Within PET-OMat-S (machine-learned potential), Au1 Cu1 V1 (Ama2) is found to have a volume per atom of 15 Å³ per atom. CoRh2Pd12 (C2/m) was studied in hybrid DFT (HSE06), where its calculated band-gap energy equals 0.0 eV. Within MACE-MPA-0 (machine-learned potential), the Sb$_{As}$ (q = 0) defect in As2 In7 Sb5 (C2/m) (42-atom supercell, referenced to the pure elements) is found to have an E$_f$ of 0.1 eV. A slab model of the (11-20) surface of K1 P1 Zn1 (≈8-Å-thick layer) was studied in N12-SX, where its CBM depth below vacuum equals 1.8 eV. The (110) surface of Cd2HgTe3 (Cmc21) (13.8 Å film) was studied in rev-vdW-DF2, where its E$_{vac}$ − E$_{VBM}$ equals 5.2 eV. the Ni5 P1 Pt6(010) surface (Immm) (film 10.4 angstroms in thickness) was studied in r²SCAN+rVV10 (remark: doubtful: it includes the strain energy of another functional's geometry), where its γ$_{surf}$ equals 2.6 J/m2. the In1 Pd2 Ti1(10-10) surface (P6$_3$/mmc) (film 11.4 angstroms in thickness) was studied in PET-MAD-S 1.6 (machine-learned potential), where its γ$_{surf}$ equals 1.7 J/m2. Within DFT (PBEsol), the Cd1 Mg2 Se4 Zn1(100) surface (I-42m) (film 5.9 angstroms in thickness) is found to have a calculated band-gap energy of 0.8 eV. The (100) surface of CsTiSeS2 (P-1) (5.4 Å film) was studied in GAM, where its CBM depth below vacuum equals 3.6 eV. As1 K5 Li1 Sb1 (R3m) was studied in hybrid DFT (HSE06), where its average electron effective mass equals 0.16 m_0. The In$_{Zn}$ defect (site 1 of 2) in Te1 Zn1 (Pmmn) (1-in-12 replacement) was studied in hybrid DFT (HSE06), where its calculated widest DOS gap near the Fermi level E$_F$ equals 1.319 eV and its calculated energy of the lowest unoccupied state relative to the highest occupied state equals 0.000 eV. In experiments on undoped Te1 Zn1 (F-43m), the band gap is 2.3 eV (bulk). Within PBEsol+D3, the Ge$_{Sb}$ defect in Ba2 Bi1 Hg1 Sb1 (Cmc2$_1$) (1-in-6 replacement) (remark: doubtful: it includes the strain energy of another functional's geometry) is found to have an energy of substitution of 1.2 eV. the C2 Mo2 V1(11-20) surface (R-3m) (film 8.9 angstroms in thickness) was studied in DFT (PBEsol), where its work function Φ equals 4.2 eV. The V$_{Te}$ (q = 0) defect in Pb3 Se2 Te1 (P-3m1) (24-atom supercell, referenced to the pure elements) was studied in hybrid DFT (HSE06) (remark: doubtful: it includes the strain energy of another functional's geometry), where its E$_f$ equals 2.4 eV. Within r²SCAN+D3(BJ)-ATM, the Cd$_{Si}$ defect in ThSi2-type YSi$_2$ (I4$_1$/amd) (1-in-20 replacement) is found to have an energy of substitution of 0.1 eV. Within MN12-SX, N7 Sc4 Y3 (R-3m) is found to have a calculated widest DOS gap near the Fermi level E$_F$ of 1.167 eV and a calculated energy of the lowest unoccupied state relative to the highest occupied state of 1.167 eV. A slab model of the (100) surface of Ca2 Cu1 Fe1 O3 S1 (approximately 8 Å thick, with Co on the outermost Fe sites) was studied in DFT (PBEsol), where its average nearest-neighbor distance equals 2.066 Å, its thickness between the outermost atoms equals 6.226 Å and its distance from a substituent to the closest unsubstituted atom of the slab equals 1.852 Å. The Ag$_{Na}$ defect (5-fold site) in Mn1 Na2 O7 P2 (P-1) (1-in-8 replacement) was studied in hybrid DFT (HSE06), where its energy of substitution equals 3.3 eV. The (10-10) surface of In6N3PAs2 (P31m) (5.8 Å film) was studied in N12 (remark: doubtful: it includes the strain energy of another functional's geometry), where its γ$_{surf}$ equals 0.4 J/m2. Within rVV10, the S$_{Se}$ (q = 0) defect (next to 2 Nb and 1 Pd) in Nb2 Pd1 S2 Se4 (C2/m) (27-atom supercell, referenced to the pure elements) is found to have an E$_f$ of -0.4 eV. The Bi$_{Se}$ defect (site 2 of 3) in Mg2 Pb5 S4 Se3 (Cm) (1-in-9 replacement) was studied in DFT (LDA) (remark: doubtful: it includes the strain energy of another functional's geometry), where its energy of substitution equals 2.7 eV. The (110) surface of Ti5CrRh4 (P4/mmm) (4.2 Å film) was studied in HSE12, where its work function Φ equals 4.1 eV. The Cd$_{Mn}$ defect in L12 MnNi$_3$ (Pm-3m) (1-in-8 replacement) was studied in hybrid DFT (HSE06), where its density of states N(E) averaged over approximately E$_F$ ± 0.4 eV equals 0.348 states/eV per atom, its spin polarization around the Fermi energy equals -39.67 %, its M$_{tot}$ per cell equals 42.8 μB and its largest atomic spin magnetic moment equals 3.928 μB. Within SevenNet-l3i5 (machine-learned potential), the (10-10) surface of BaMnP2Se8 (P-3) (15.8 Å film) is found to have a γ$_{surf}$ of 0.0 J/m2. Within r²SCAN+SOC, the Pd3 S1(100) surface (Cmcm) (film 3.7 angstroms in thickness) (remark: doubtful: it includes the strain energy of another functional's geometry) is found to have a γ$_{surf}$ of 1.5 J/m2. The (010) surface of Zr2CoSi2 (C2/m) (3.8 Å film) was studied in DFT (r2SCAN), where its work function Φ equals 4.2 eV. the Ga5 Mg1(100) surface (C2/m) (film 9.1 angstroms in thickness) was studied in DFT (r2SCAN) (remark: doubtful: it includes the strain energy of another functional's geometry), where its γ$_{surf}$ equals 0.5 J/m2. Within DFT (PBEsol), the Br$_{S}$ defect in Pb2 S1 Se1 (P4/mmm) (+0.75% equibiaxial strain parallel to (001), Br doping level 12.5%) is found to have a unit cell dimension a of 4.281 Å, a cell parameter along the c axis of 6.032 Å, an average nearest-neighbor distance at the 6-coordinate dopant site of 3.195 Å and a relative change in volume per atom of 0.613 %. Within SOGGA, the H$_{i}$ (q = 0) defect in Cu1 Se2 Te2 (P-1) (30-site supercell) is found to have a density of states N(E) averaged over approximately E$_F$ ± 0.4 eV of 0.359 states/eV per atom. Within hybrid DFT (HSE06), the Ca2 Cd1 Sb2(001) surface (Pnma) (film 8.7 angstroms in thickness) is found to have a calculated band-gap energy of 1.0 eV. Within DFT (r2SCAN), Bi2 Br2 Ca2 Se3 Te1 (Cm) is found to have a hole conductivity effective mass (directional harmonic mean) of 2.089 m_0 and a CaBiSe$_2$Br–CaBiTe$_2$Br mixing energy (C2/m endmembers as reference) of -0.814 meV atom⁻¹. Within DFT (PBEsol), the K5 P2 Rb1(11-20) surface (P3m1) (film 8.5 angstroms in thickness) (remark: doubtful) is found to have a work function Φ of 2.2 eV.